LAK on r2SCAN geometries gives an O atom (bonded to 1 In and 2 Ga; 3.74 Å from the defect) at an O vacancy holding one H (charge -1; as H on metal; the missing O was bonded to 1 In and 2 Ga; nearest metals In at 1.8 Å, Ga at 1.8 Å, Ga at 2.4 Å, Ga at 3.2 Å and Ga at 3.3 Å) in amorphous In-Ga-Zn oxide (In:Ga:Zn = 1:4:1) (remark: such values missed their lab check; a learned potential made the glass; metals trap two of the electrons, and in HSE06 such forms are almost never as stable as charge +1) a nuclear quadrupole coupling constant C_Q of ¹⁷O of 4.66 MHz.
HSE06 on r2SCAN geometries predicts that an O atom (bonded to 1 Ga and 2 Zn; 2.75 Å from the defect) at an O vacancy holding one H (charge +1; as H on metal; the missing O was bonded to 1 Ga and 3 Zn; nearest metals Ga at 1.7 Å, Zn at 2.0 Å, Zn at 2.3 Å, Zn at 2.4 Å and Zn at 3.4 Å) in amorphous Ga-Zn-O with Ga:Zn = 1:5 (remark: such values missed their lab check; a learned potential made the glass) has a nuclear quadrupole coupling constant C_Q of ¹⁷O of 4.96 MHz.
r2SCAN meta-GGA gives an O atom (bonded to 4 In; 2.91 Å from the defect) at an O vacancy holding two H (charge +2; as one H on metal and a hydroxyl; the missing O was bonded to 3 In; nearest metals In at 2.0 Å, In at 2.3 Å, In at 2.7 Å, Zn at 2.8 Å and In at 3.5 Å) in amorphous In-Zn-O with In:Zn = 5:1 (remark: such values missed their lab check; a learned potential made the glass) a nuclear quadrupole coupling constant C_Q of ¹⁷O of 3.12 MHz and an asymmetry parameter of the nuclear quadrupole interaction of 0.85.
LAK on r2SCAN geometries gives an O atom (bonded to 4 In; to 4 In and 1 Ga without the defect; 2.66 Å from the defect) at an O vacancy (charge +2; the missing O was bonded to 4 In; nearest metals In at 1.8 Å, In at 2.3 Å, In at 2.5 Å, In at 2.8 Å and Ga at 3.5 Å) in amorphous In-Ga oxide (In:Ga = 2:1) (remark: such values missed their lab check; a learned potential made the glass; includes a lasting rearrangement of the glass; the sign means little, as η is near 1) a nuclear quadrupole coupling constant C_Q of ¹⁷O of 2.82 MHz.
r2SCAN with semicore states gives an O atom (bonded to 1 In and 2 Ga at 1.84 to 2.08 Å) in amorphous In-Ga-Zn oxide (In:Ga:Zn = 3:2:1) (defect-free, quenched sample 3) (remark: such values missed their lab check; a learned potential made the glass) a nuclear quadrupole coupling constant C_Q of ¹⁷O of 4.07 MHz.
HSE06 on r2SCAN geometries gives an O atom (bonded to 3 Ga; 2.55 Å from the defect) at interstitial H (charge -1; as H on metal; nearest metals Ga at 1.5 Å, Ga at 2.4 Å, Ga at 2.8 Å, Ga at 3.1 Å and Ga at 3.3 Å) in amorphous 2:3:1 indium-gallium-zinc oxide (remark: such values missed their lab check; a learned potential made the glass; usually not the lowest form at this charge; includes a lasting rearrangement of the glass) a nuclear quadrupole coupling constant C_Q of ¹⁷O of 4.53 MHz.
r2SCAN with semicore states gives an O atom (bonded to 3 Ga at 1.88 to 1.91 Å) in amorphous-phase Ga2O3 (non-defective cell, melt-quench realization 5) (remark: such values missed their lab check; a learned potential made the glass) a nuclear quadrupole coupling constant C_Q of ¹⁷O of 4.63 MHz.
HSE06 on r2SCAN geometries predicts that an O atom (bonded to 2 In and 2 Ga; 3.16 Å from the defect) at interstitial H (charge -1; as a hydroxyl; nearest metals Ga at 2.4 Å, Ga at 2.5 Å, Ga at 2.5 Å, In at 2.9 Å and Ga at 3.2 Å) in amorphous In-Ga-O with In:Ga = 1:2 (remark: such values missed their lab check; a learned potential made the glass; metals trap two of the electrons, and in HSE06 such forms are almost never as stable as charge +1) has a nuclear quadrupole coupling constant C_Q of ¹⁷O of 2.53 MHz.
HSE06 on r2SCAN geometries gives an O atom (bonded to 2 Ga and 1 Zn; 3.53 Å from the defect) at interstitial H (charge +1; as a hydroxyl; nearest metals Ga at 2.3 Å, Ga at 2.4 Å, Ga at 2.6 Å, Ga at 3.3 Å and Ga at 3.3 Å) in amorphous Ga-Zn-O with Ga:Zn = 2:1 (remark: such values missed their lab check; a learned potential made the glass) a nuclear quadrupole coupling constant C_Q of ¹⁷O of 4.84 MHz.
HSE06 on r2SCAN geometries gives an O atom (bonded to 2 In and 1 Ga; to 3 In and 1 Ga without the defect; 2.87 Å from the defect) at an O vacancy with one H 4.6 Å away (charge +1; as H on metal; the missing O was bonded to 1 In and 3 Zn; the metals nearest to the vacant site are Zn at 1.9 Å, Zn at 2.3 Å, In at 2.6 Å, Zn at 2.9 Å and Ga at 3.2 Å) in amorphous InGaZnO4 quenched at 270 K/ps (remark: such values missed their lab check; a learned potential made the glass; includes a lasting rearrangement of the glass) a nuclear quadrupole coupling constant C_Q of ¹⁷O of 5.79 MHz.
r2SCAN meta-GGA gives an O atom (bonded to 4 Zn; 3.94 Å from the defect) at an O vacancy (charge 0; the missing O was bonded to 3 In and 1 Zn; nearest metals In at 1.8 Å, In at 2.0 Å, Zn at 2.5 Å, In at 2.7 Å and In at 3.5 Å) in amorphous In-Zn-O with In:Zn = 1:3 (remark: such values missed their lab check; a learned potential made the glass; it may ionize in a larger cell) a nuclear quadrupole coupling constant C_Q of ¹⁷O of 2.29 MHz and an asymmetry parameter of the nuclear quadrupole interaction of 0.89.
HSE06 on r2SCAN geometries predicts that an O atom (bonded to 1 Ga and 2 Zn; 2.00 Å from the defect) at interstitial H (charge -1; as a hydroxyl; nearest metals Ga at 2.3 Å, Ga at 2.5 Å, Ga at 2.5 Å, Zn at 3.0 Å and Zn at 3.5 Å) in amorphous Ga-Zn-O with Ga:Zn = 1:2 (remark: such values missed their lab check; a learned potential made the glass; metals trap two of the electrons, and in HSE06 such forms are almost never as stable as charge +1) has a nuclear quadrupole coupling constant C_Q of ¹⁷O of 4.68 MHz.
r2SCAN meta-GGA gives an O atom (bonded to 2 Ga and 1 Zn; to 1 Ga and 2 Zn without the defect; 2.42 Å from the defect) at interstitial H (charge -1; as H on metal; nearest metals Zn at 1.6 Å, Zn at 1.7 Å, Zn at 2.9 Å, Zn at 3.1 Å and Zn at 3.2 Å) in amorphous 1:3:6 indium-gallium-zinc oxide (remark: such values missed their lab check; a learned potential made the glass; usually not the lowest form at this charge; includes a lasting rearrangement of the glass) a nuclear quadrupole coupling constant C_Q of ¹⁷O of 4.96 MHz and an asymmetry parameter of the nuclear quadrupole interaction of 0.20.
r2SCAN meta-GGA gives an O atom (bonded to 2 In and 2 Zn; 3.08 Å from the defect) at interstitial H (charge +1; as a hydroxyl; nearest metals Zn at 2.2 Å, Zn at 2.3 Å, Zn at 2.4 Å, Zn at 2.5 Å and Zn at 2.6 Å) in amorphous In-Zn-O with In:Zn = 1:5 (remark: such values missed their lab check; a learned potential made the glass) a nuclear quadrupole coupling constant C_Q of ¹⁷O of 2.31 MHz and an asymmetry parameter of the nuclear quadrupole interaction of 0.60.
r2SCAN meta-GGA gives an O atom (bonded to 1 In and 2 Ga; 3.90 Å from the defect) at an O vacancy (charge +2; the missing O was bonded to 1 In, 1 Ga and 2 Zn; nearest metals Zn at 2.2 Å, Ga at 2.3 Å, Zn at 2.4 Å, In at 2.6 Å and Zn at 3.4 Å) in amorphous In-Ga-Zn oxide (In:Ga:Zn = 2:1:3) (remark: such values missed their lab check; a learned potential made the glass) a nuclear quadrupole coupling constant C_Q of ¹⁷O of 4.04 MHz and an asymmetry parameter of the nuclear quadrupole interaction of 0.14.
HSE06 on r2SCAN geometries predicts that an O atom (of a hydroxyl; neighbours In at 2.15 Å (which has 3 O), In at 2.20 Å (6 O); H at 1.028 Å; 1.03 Å from the defect) at interstitial H (charge -1; as a hydroxyl; nearest metals In at 2.6 Å, In at 2.6 Å, In at 2.9 Å, In at 3.2 Å and In at 3.5 Å) in amorphous In-Ga-O with In:Ga = 3:1 (remark: such values missed their lab check; a learned potential made the glass; metals trap two of the electrons, and in HSE06 such forms are almost never as stable as charge +1) has a nuclear quadrupole coupling constant C_Q of ¹⁷O of 6.47 MHz and an asymmetry parameter of the nuclear quadrupole interaction of 0.14.